aqueous [Cu(C3H4N2)3(H2O)2]²⁺, square pyramidal, doublet, ligand bound by 3 ring N, protonated at ring N ×3; ligand, in any protonation state: imidazole by ωB97M-V/SMD//B3LYP-D4 with no outer waters -> IAO-derived charge on the copper atom 1.36 e, mean intrinsic atomic orbital charge per imidazole ligand 0.17 e, average IAO charge per water ligand 0.07 e, IAO charge on the most positive H 0.435 e, Cu atomic spin density 0.71
wurtzite zinc oxide (space group No. 186), substitutional copper impurity at the zinc site paired with a substitutional sodium impurity at the zinc site (Cu_Zn–Na_Zn), charge 0, spin 1, about Cs symmetry, nucleus: Cu with 4 O at 1.84 to 1.93 Å, part of the defect and with the most spin by r2SCAN on HSE06 geometries (remark: transition-metal guests' couplings missed their lab check; the orbital term is left out, and may be large) -> anisotropic part (A∥ − A_iso)/2 of the ⁶³Cu hyperfine interaction -36.8 MHz
breaking of the Si-O bond of Si(OH)3-OH with H3PO4 as the aqueous etchant, plus 4 explicit H2O, etchant conc. 1 M, proceeding associatively by LC-ωPBE-D3(BJ)/SMD//B3LYP-D4 (remark: this method missed its lab check) -> G_rel of the 3rd TS (Si-O bond-breaking step, T = 25 °C, zero at isolated reactants) 49.3 kJ mol⁻¹, Gibbs free energy of the product complex relative to the separated reactants at 25 °C 12.4 kJ mol⁻¹
baddeleyite (zirconia), substitutional scandium impurity at the zirconium site paired with a substitutional tantalum impurity at the zirconium site (Sc_Zr–Ta_Zr), charge +1, spin 1/2, about C1 symmetry, nucleus: Sc with 7 O at 2.06 to 2.27 Å, part of the defect, 2.14 Å from the atom with the most spin by DD-PBE0 on HSE06 geometries -> atomic spin population (Voronoi partitioning) -0.011 electrons
bare (0001) surface of α-Al2O3, N atom (bonded to 2 C and Ta; one of 3 alike) of intact adsorbed Ta(NMe2)5, θ = 0.73 nm⁻² by PBEsol ΔSCF on r2SCAN+rVV10 geometries (remark: not checked against measurements; partly dissociated, with a bond stretched by over 18%; at best metastable, as a reacted form is lower) -> ΔBE(N 1s) referenced to N with 2 C neighbors and one Ta neighbor in gaseous Ta(NMe2)5, 5-atom average 0.82 eV
clean (111)B surface of InAs with 2×2 reconstruction, reaction SiH4(g) → SiH3* + H* (dissociative adsorption) at two atoms of one trimer (bare As and bare As), periodic surface cell, 1.92 nm² by r2SCAN+rVV10 (remark: not checked against measurements) -> adsorption energy before reaction (negative if bound) -0.28 eV
reaction 1/2 [ScCl3]2(g) + 12 Al(CH3)2Cl(g) → Al3Sc(s) + 6 Al(CH3)Cl2(g) + 3 AlCl(g) + 18 CH3(g) by RPBE//rev-vdW-DF2 (remark: this method missed its lab check, putting depositions too far uphill) -> electronic contribution to the reaction energy 35.59 eV, reaction free energy at 200 °C with each gas at 1 bar 25.00 eV, reaction free energy at 300 °C with each gas at 1 bar 23.15 eV, reaction free energy at 400 °C with each gas at 1 bar 21.31 eV
SiO2 on fully strained Si0.75Ge0.25(001) (a∥ = a_Si), Si dangling bond (backed by two Si and one Ge, a centre of the Pb family) with added NH2 near the interface, within Si0.75Ge0.25, 0.9 Å from interface no. 1 by HISS (remark: one site in one model; shallow levels aren't counted; a lower structure may be missing) -> charge state stable throughout the band gap of Si0.75Ge0.25 0.00 e
the gas-phase ligand exchange TiH3F + AlH3 → TiH4 + AlH2F by collision-limit rate theory on CCSD(T)//ωB97X-D3(BJ) (remark: not checked against measurements; no saddle was found, and the real rate may be far lower; the pair may be trapped as a complex) -> log10 of an upper bound on the high-pressure-limit rate coefficient in cm³ molecule⁻¹ s⁻¹ at 100 °C -17.2, log10 of an upper bound on the high-pressure-limit rate coefficient in cm³ molecule⁻¹ s⁻¹ at 200 °C -15.5, log10 of an upper bound on the high-pressure-limit rate coefficient in cm³ molecule⁻¹ s⁻¹ at 300 °C -14.3, log10 of an upper bound on the high-pressure-limit rate coefficient in cm³ molecule⁻¹ s⁻¹ at 400 °C -13.5
adsorbate-free Cu(111), surface Cu atom (bonded to 9 Cu, and to In of the adsorbate; level with the adsorbate-free surface's top heavy atom; one of 3 alike) beside intact adsorbed (3-dimethylaminopropyl)dimethylindium, θ = 1.14 nm⁻² by r2SCAN on r2SCAN+rVV10 geometries (remark: partly dissociated, with a bond stretched by over 18%; at best metastable, as a reacted form is lower) -> atoms-in-molecules (AIM) charge on Cu in the ground state -0.05 e, Bader charge on core-ionised Cu, counting the hole's positive charge 0.45 e, spread of the Cu 2p3/2 initial-state shifts across like atoms (highest minus lowest) 0.12 eV
Ge(100)-(2×1), with one OH and one H on each dimer, and every OH on the same side of the row, after replacing 3.1 OH per nm² by Cl, removal of one surface atom as GeCl2(g), 1.28 nm² cell by rev-vdW-DF2//r2SCAN+rVV10 (remark: not checked against measurements; an upper bound; its electronic state is in doubt) -> energy required for removal at the least strongly held site found, any ligands being taken from the surface 3.62 eV
H-adatom-decorated Co_Mo in isolated 1L 2H-MoS2 by DFT-HSE06 (remark: such values missed their lab check) -> (2+/+) charge transition level above the VBM -0.54 eV, (2+/+) charge transition level below the CBM 2.77 eV, CTL (+2/+1) w.r.t. vacuum -6.92 eV, (+/0) charge transition level above the VBM 0.47 eV, (+/0) charge transition level below the CBM 1.75 eV, CTL (+1/0) w.r.t. vacuum -5.90 eV
α-cristobalite SiO2(101) with 4.9 single silanols per nm², O atom (in C10H24N3O3W; bonded to H and O; accepting 2 H bonds from O, donating an H bond to O) of the adsorbed product of the step O-W(NtBu)2(NMe2)* + O3 → O-W(NtBu)2(NMeCH2-OOOH)* (earlier: W(NtBu)2(NMe2)2 binds at O-H and loses NMe2 as HNMe2), coverage 0.61 per nm² by HSE06 ΔSCF on r2SCAN+rVV10 geometries (remark: its lab check passed, but had no case like this; the product may have lower forms; less sure, as electrons probably drifted into a level that the hole pulls down) -> O 1s BE (vs. E_vac of the adsorbate-free surface, one-point calibration to experiment) 539.41 eV, O 1s core-level shift with respect to the substrate line 1.46 eV
clean Al(100) surface after addition of 6.3 Cl/nm², recoil ejection of AlCl from the surface, kick along the outward normal to the group fragment of 1 Al and 1 Cl as a whole with ligands that it shared with its neighbours, which has 7 Al-Al and 1 Cl-Al bonds to the surface and whose Al lies 5.03 Å below the highest atom, 1.27 nm² cell at 0 K by PBEsol on r2SCAN geometries (remark: the same calculation in r2SCAN missed its lab check on differences between elements' cohesive energies) -> frozen-atom removal energy (to take neutral fragment of 1 Al and 1 Cl far away with every atom frozen) 4.08 eV
adsorbate-free Ir(111), band of the bend of OH bonded to two Ir (2 modes per cell) at the reacting site before the step OH* → O* + H* (earlier: OH is adsorbed alone), supercell cross-section 1.0 nm² by DFT-PBEsol (remark: such values missed their lab check in r2SCAN+rVV10) -> intensity-weighted band center in the harmonic approximation 718 cm⁻¹
HZO (space group No. 7), substitutional magnesium impurity at the hafnium site paired with an oxygen vacancy (Mg_Hf–V_O), polar orthorhombic phase, Hf and Zr in alternate (001) planes, charge +1, spin 1/2, on the O site with 2 Hf and 1 Zr at a mean 2.11 Å, about C1 symmetry, nucleus: O with 2 Zr at 2.03 to 2.29 Å and 1 Hf at 2.11 Å, 2.55 Å from the atom with the most spin by DFT-HSE06 (remark: this charge is never the stable one) -> ¹⁷O principal hyperfine coupling constant (smallest in magnitude) -0.01 MHz, principal component of A(¹⁷O) with the second-largest magnitude 0.39 MHz, largest-magnitude principal value of the ¹⁷O hyperfine tensor -48.3 MHz, core contribution to the ¹⁷O Fermi contact term 13.7 MHz
AlN:Ca,Sn (8.33 and 8.33 cat%, respectively), layered hexagonal structure with the layers fixed flat, fully relaxed, single Al40Ca4Sn4N48 SQS by r2SCAN+rVV10 (remark: not checked against measurements) -> lattice parameter a 3.377 Å, unit-cell parameter c 4.294 Å
bare RuAl(110), ordered monolayer of the phosphonic acid C6H7O3P (R-PO(OH)2 → RPO3* + H2, R = phenyl), 3.19 molecules per nm², 2 per cell by rev-vdW-DF2 (remark: this kind of calculation missed its lab check; r2SCAN+rVV10's magnetism here may be an artefact; such tilts were far too large; the molecules pull a cation off the surface, and may etch it) -> tail tilt ⟨θ⟩ from the surface normal 34.5 degrees
amorphous-phase TiO2, reaction Ti-O + CH3OH → Ti-OCH3 + H-O of one molecule with one Ti-O bond, in the reaction product formed at one typical 1.97 Å bond, where the attacked Ti had 6 O ligands and the departing O bound 3 Ti at 102° and 145° to that bond by r2SCAN+rVV10 (remark: a learned potential made the glass; other bonds change too; the attacked bond doesn't fully break) -> distance of the departing oxygen atom from the attacked titanium atom 2.10 Å, separation between the Ti under attack and the incoming molecule's O 1.95 Å, r(O_mol···H_transferred) 2.27 Å, d(O_leaving–H_transferred) 1.03 Å
alpha-gallium nitride, substitutional calcium impurity at the gallium site paired with a substitutional indium impurity at the gallium site (Ca_Ga–In_Ga), charge 0, spin 1/2, about C1 symmetry, nucleus: N with 4 Ga at 1.92 to 1.96 Å, 2.88 Å from the atom with the most spin by DFT-HSE06 -> principal component of A(¹⁴N) with the smallest absolute value 0.66 MHz, ¹⁴N HFC principal value Aii (second largest in magnitude) 0.67 MHz, principal ¹⁴N hyperfine coupling constant of largest magnitude 10.8 MHz, core spin-polarisation contribution to the ¹⁴N Fermi contact term -3.33 MHz
zinc-blende ZnS(110), with one H2S for each top Zn, a third of them split into SH and H, band of the antisymmetric S-H stretch of hydrogen-bonded SH2 bonded to Zn (one mode per cell) at the reacting site after the step S-H* + MoO2Cl2 → S-MoO2Cl* + HCl, 1.2 nm² cell by r2SCAN+rVV10 (remark: the product may have lower forms) -> average length of the stretching bonds 1.368 Å, bond-parallel Cartesian force constant k∥ between the two bonded atoms 19.8 eV/Å², H···S hydrogen bond distance 2.30 Å
single Mn adatom at an A step (with a square microfacet) of Mg(0001) by transition-state theory on RPBE with r2SCAN+rVV10's prefactor (remark: the same calculation in r2SCAN+rVV10 missed its lab check on barriers; the adatom is metastable, as it's lower once it enters or rearranges the surface; the prefactor is assumed, and may be tenfold off; only a scale, as the barrier is under 3 kT) -> per-path rate constant for interlayer exchange down the step at 25 °C 8.9e+11 s⁻¹, per-path rate constant for interlayer exchange down the step at 100 °C 9.6e+11 s⁻¹, per-path rate constant for interlayer exchange down the step at 250 °C 1e+12 s⁻¹, per-path rate constant for interlayer exchange down the step at 400 °C 1.1e+12 s⁻¹
Cl-precovered Mo(110) (8.0 Cl per nm²) with adsorbed Al(CH3)3, cell cross-section 1.12 nm^2 by r2SCAN+rVV10//rev-vdW-DF2 (remark: the same calculation in rev-vdW-DF2 missed its lab check on clean surfaces) -> binding energy to the surface (negative if bound) -0.55 eV
reaction 31 Ni(Me-amd)2(g) + 12 SiHCl3(g) → Ni31Si12(s) + 62 CH3NC(CH3)NCH2(g) + 19 H2(g) + 36 HCl(g), Me-amd: N,N'-dimethylacetamidinate by ωB97M-V with measured sublimation enthalpies and rev-vdW-DF2's formation energy of the solid (remark: this method missed its lab check) -> ΔH_rxn(298 K) 48.73 eV
Ge4Se3S (space group No. 2), substitutional silicon impurity at the selenium site (Si_Se), chemically ordered alloy, 2i site, 3 Ge neighbors, mean bond length 2.57 Å by r2SCAN+rVV10 -> Bader charge of the Si atom in charge state +4 0.68 e, Bader charge of the Si atom in charge state +2 0.60 e, Bader charge of the Si atom in charge state 0 -0.02 e, Bader charge of the Si atom in charge state -2 -0.13 e
MgCl2(s) (space group R-3m), etch reaction MgCl2(s) + Hdmae(g) → MgCl(dmae)(g) + HCl(g) (dmae = 2-dimethylaminoethoxide) by HSE06-D3(BJ)//r2SCAN+rVV10 (remark: only r2SCAN+rVV10 has a lab check's verdict) -> overall ΔE per removed atom 2.79 eV
adsorbate-free monoclinic WO3(001), band of the Mo-O stretch of O bonded to Mo (one mode per cell) at the reacting site after the step MoO2Cl2 → MoO2Cl* + Cl*, supercell cross-section 1.1 nm² by r2SCAN+rVV10 (remark: such values missed their lab check in r2SCAN+rVV10; the product may have lower forms) -> ω_harm 1034 cm⁻¹
initially bare Rh(100), after adsorbing 7.0 I per nm², reaction HI(g) → I(surface) + 1/2 H2(g), 1.15 nm² cell by r2SCAN+rVV10 (remark: this method missed its lab check; its electronic state is in doubt; r2SCAN+rVV10's magnetism here may be an artefact) -> mean energy of reaction for building up this coverage from zero -2.35 eV
TaN (space group P-6m2), Na migration by the vacancy mechanism, on Ta's site, paired with a vacancy of Ta, rich limits set by the pure elements or spontaneous vacancies, ignoring other compounds by PBEsol on r2SCAN geometries (remark: the same calculation in r2SCAN missed its lab check; a structure wasn't relaxed in its final electronic state; diffusion in real samples may be far faster) -> activation energy for diffusion including vacancy formation in the tantalum-rich limit 5.88 eV, activation energy for diffusion including vacancy formation in the nitrogen-rich limit 3.22 eV
Zn3MgSe4 (space group No. 215), substitutional lanthanum impurity at the magnesium site (La_Mg), chemically ordered alloy, growth conditions giving the lowest formation energy, Δμ(La) = -3.31 eV, Δμ(Mg) = -1.26 eV with respect to elemental La and Mg by r2SCAN with HSE06 band edges + a hydrogenic model with r2SCAN's band mass (remark: not checked against measurements) -> charge-state 0 formation energy (EF at the VB maximum) 2.69 eV
ferroelectric Pca2_1 HfO2(001) film sandwiched between Mo(110) electrodes under short-circuit conditions, 8 cation planes thick, bcc Mo strained to fit the film, abrupt single-domain model, polarization counted from cubic fluorite, with 1/2 O added for each outermost cation at its top interface, at the top electrode by RPBE on r2SCAN+rVV10 geometries (remark: the same calculation in r2SCAN+rVV10 missed its lab check; includes any change in the interface's bonding) -> ΔΦB for electrons (P away from electrode − P toward electrode) 0.08 eV
one Ar atom on free-standing monolayer 1H-MoS2 with a vacancy of one Mo and three of its S neighbours (cut from the upper face), in its physisorption well on the way out below by HSE06-D3(BJ) on r2SCAN+rVV10 geometries (remark: the defect has reconstructed, with an atom moved to another site) -> calculated HOMO–LUMO gap at the Γ point in a periodic sheet of 77 atoms 1.44 eV